Computed values

When a 2D slab of TiHfTaSe$_6$ (Cm, monoclinic) (2-layer) is calculated with optB88-vdW, the density of electronic states g(E) within roughly 0.2 eV on either side of the Fermi level is 0.423 states/eV per atom.
When Co$_2$ZnAl$_3$ (P4/mmm, tetragonal) is calculated with PBEsol+SOC, the density of electronic states g(E) within roughly 0.2 eV on either side of the Fermi level is 0.486 states/eV per atom, the largest on-site spin moment is 0.273 μB and the magnitude of the largest atomic orbital magnetic moment is 0.008 μB.
We ran r²SCAN on the (010) facet of Sc$_3$Mn$_2$PdGe$_3$ (Amm2, orthorhombic) (t$_{film}$ = 11.3 Å) (remark: not the ground state) and found that its density of electronic states g(E) within roughly 0.2 eV on either side of the Fermi level is 0.441 states/eV per atom, its spin polarization P close to the Fermi level is 31.07 % and its largest on-site spin moment is 4.094 μB.
When the (010) facet of TaNbNi$_2$Al$_4$ (Cm, monoclinic) (t$_{film}$ = 7.5 Å) is calculated with r2SCAN+rVV10, the density of electronic states g(E) within roughly 0.2 eV on either side of the Fermi level is 0.666 states/eV per atom.
We ran HISS on the (010) surface of Mg3RhGa2 (Immm) (8.8 Å film) and found that its density of electronic states g(E) within roughly 0.2 eV on either side of the Fermi level is 0.340 states/eV per atom.
We ran HSE on the (100) facet of BaSrRhO$_3$ (C2/m, monoclinic) (t$_{film}$ = 19.6 Å) and found that its density of electronic states g(E) within roughly 0.2 eV on either side of the Fermi level is 0.284 states/eV per atom.
We ran GGA-PBEsol on the (100) facet of marcasite-type NiAs$_2$ (t$_{film}$ = 9.5 Å) and found that its density of electronic states g(E) within roughly 0.2 eV on either side of the Fermi level is 0.335 states/eV per atom.
We ran GGA-PBEsol on the (10-11) surface of Hf6Zn7 (R-3m) (4.4 Å film) and found that its density of electronic states g(E) within roughly 0.2 eV on either side of the Fermi level is 0.898 states/eV per atom.
When a film with its surfaces parallel to the (010) planes of BaIr$_2$Sn$_2$ (~12 Å thick, indexed on the ordered crystal's axes, outermost Sn replaced by Pb) is calculated with r²SCAN, the density of electronic states g(E) within roughly 0.2 eV on either side of the Fermi level is 0.533 states/eV per atom.
We ran r²SCAN on the (11$\bar{2}$0) facet of Ba$_4$Rh$_2$AuZn (P$\bar{6}$m2, hexagonal) (t$_{film}$ = 6.8 Å) (remark: doubtful) and found that its density of electronic states g(E) within roughly 0.2 eV on either side of the Fermi level is 0.622 states/eV per atom.
We ran HSE on the (101) facet of CuInSn (P4$_2$/mmc, tetragonal) (t$_{film}$ = 14.6 Å) (remark: doubtful) and found that its density of electronic states g(E) within roughly 0.2 eV on either side of the Fermi level is 0.316 states/eV per atom.
When the (100) surface of MgMnCu2S4 (I-42m) (13.3 Å film) is calculated with r2SCAN+rVV10, the density of electronic states g(E) within roughly 0.2 eV on either side of the Fermi level is 0.296 states/eV per atom, the spin polarization P close to the Fermi level is 97.73 % and the largest on-site spin moment is 4.055 μB.
We ran r²SCAN on the (0001) facet of CoNi$_2$Al$_4$ (R$\bar{3}$m, rhombohedral) (t$_{film}$ = 19.4 Å) and found that its density of electronic states g(E) within roughly 0.2 eV on either side of the Fermi level is 0.180 states/eV per atom.
When the (11$\bar{2}$0) facet of BaIrGa$_2$ (R$\bar{3}$m, rhombohedral) (t$_{film}$ = 4.3 Å) is calculated with HSE, the density of electronic states g(E) within roughly 0.2 eV on either side of the Fermi level is 0.564 states/eV per atom.
When the (110) facet of Zr$_3$Ti$_2$N$_5$ (I4/mmm, tetragonal) (t$_{film}$ = 8.9 Å) is calculated with HSE03, the density of electronic states g(E) within roughly 0.2 eV on either side of the Fermi level is 0.341 states/eV per atom.
When the (110) surface of TaV2Ru (F-43m) (8.6 Å film) is calculated with r²SCAN, the density of electronic states g(E) within roughly 0.2 eV on either side of the Fermi level is 1.017 states/eV per atom.
We ran r2SCAN+rVV10 on the (100) facet of V$_{10}$Co (C2/m, monoclinic) (t$_{film}$ = 10.4 Å) and found that its density of electronic states g(E) within roughly 0.2 eV on either side of the Fermi level is 1.165 states/eV per atom.
We ran GGA-PBEsol on a film with its surfaces parallel to the (100) planes of HfRhPtIn (approximately 8 Å thick) and found that its density of electronic states g(E) within roughly 0.2 eV on either side of the Fermi level is 0.617 states/eV per atom.
When the (110) facet of Sc$_5$ZrAu$_4$ (P4/mmm, tetragonal) (t$_{film}$ = 4.7 Å) is calculated with HSE, the density of electronic states g(E) within roughly 0.2 eV on either side of the Fermi level is 0.732 states/eV per atom.
When the (110) surface of MoRh4 (I4/m) (4.3 Å film) is calculated with r²SCAN, the density of electronic states g(E) within roughly 0.2 eV on either side of the Fermi level is 1.770 states/eV per atom.
We ran TM on the (001) facet of Ti$_2$Mo (I4/mmm, tetragonal) (t$_{film}$ = 14.1 Å) and found that its density of electronic states g(E) within roughly 0.2 eV on either side of the Fermi level is 1.601 states/eV per atom.
We ran HSE on the (001) facet of AgCu$_3$In (P$\bar{1}$, triclinic) (t$_{film}$ = 6.1 Å) (remark: doubtful) and found that its density of electronic states g(E) within roughly 0.2 eV on either side of the Fermi level is 0.257 states/eV per atom.
When the (001) facet of Cr$_2$Rh$_5$ (C2/c, monoclinic) (t$_{film}$ = 16.9 Å) is calculated with r²SCAN (remark: doubtful), the density of electronic states g(E) within roughly 0.2 eV on either side of the Fermi level is 1.047 states/eV per atom, the spin polarization P close to the Fermi level is 34.08 % and the largest on-site spin moment is 3.429 μB.
We ran HSE on the (10$\bar{1}$0) facet of Ca$_3$Au$_2$AgIn$_3$ (P$\bar{6}$2m, hexagonal) (t$_{film}$ = 6.8 Å) (remark: doubtful) and found that its density of electronic states g(E) within roughly 0.2 eV on either side of the Fermi level is 0.425 states/eV per atom.
When MoAs (P-6m2) is calculated with LDA, the density of electronic states g(E) within roughly 0.2 eV on either side of the Fermi level is 0.478 states/eV per atom and the average Fermi velocity is 5.253 10⁵ m/s.
When the (11$\bar{2}$0) facet of BaSr$_2$Mg$_2$In$_2$ (R$\bar{3}$m, rhombohedral) (t$_{film}$ = 13.0 Å) is calculated with r²SCAN, the density of electronic states g(E) within roughly 0.2 eV on either side of the Fermi level is 0.698 states/eV per atom.
When the (010) facet of In$_3$B$_2$PAs$_4$ (Imm2, orthorhombic) (t$_{film}$ = 7.6 Å) is calculated with HSE, the density of electronic states g(E) within roughly 0.2 eV on either side of the Fermi level is 0.080 states/eV per atom.
We ran r²SCAN on TaVMo (P4/nmm) and found that its density of electronic states g(E) within roughly 0.2 eV on either side of the Fermi level is 1.045 states/eV per atom.
When NbInS$_2$ (P$\bar{6}$m2, hexagonal) is calculated with OFR2, the density of electronic states g(E) within roughly 0.2 eV on either side of the Fermi level is 0.368 states/eV per atom and the average Fermi velocity is 4.244 10⁵ m/s.
We ran GGA-PBEsol on the (110) facet of Zr$_5$Mo (P4/mmm, tetragonal) (t$_{film}$ = 7.0 Å) and found that its density of electronic states g(E) within roughly 0.2 eV on either side of the Fermi level is 1.489 states/eV per atom.
When the (010) facet of Ca$_3$Pd$_4$Sn$_2$ (C2/m, monoclinic) (t$_{film}$ = 6.8 Å) is calculated with vdW-DF2 (remark: doubtful), the density of electronic states g(E) within roughly 0.2 eV on either side of the Fermi level is 0.669 states/eV per atom.
We ran LDA on the (010) facet of LaBi$_2$Sb$_2$ (Cmcm, orthorhombic) (t$_{film}$ = 13.7 Å) and found that its density of electronic states g(E) within roughly 0.2 eV on either side of the Fermi level is 0.691 states/eV per atom.